Formula; Space group; Case; Method; Remark; Result
monoclinic HfO2; P21/c; La on Hf's site next to interstitial Cu, net spin 1 μB at charge -1 and 0 μB at charge -2; r²SCAN + one-dimensional multiphonon theory with HSE06 coupling; "one charge is never the lowest (negative U); such values missed their lab check badly, and real capture can be far faster"; electron capture cross section by direct multiphonon emission at 300 K for the defect in charge state -1 1.2e-16 cm²
a-GaZnO (Ga:Zn = 5:1); -; "O atom (neighbours Ga at 1.91 Å (which has 4 O), Zn at 2.03 Å (4 O), Ga at 2.13 Å (5 O), Ga at 2.21 Å (5 O); 3.1 Å from the defect) at an O vacancy (charge +2; the missing O was bonded to 2 Ga and 1 Zn; nearest metals Zn at 2.2 Å, Ga at 2.4 Å, Ga at 2.9 Å, Zn at 3.3 Å and Ga at 3.3 Å)"; HSE06 ΔSCF on r²SCAN geometries; "not checked against measurements; a learned potential made the glass; includes a lasting rearrangement of the glass; without the cell's charged background, about 0.2 eV higher per unit of positive charge"; ΔBE(O 1s) relative to the O mean in the defect-free film -0.11 eV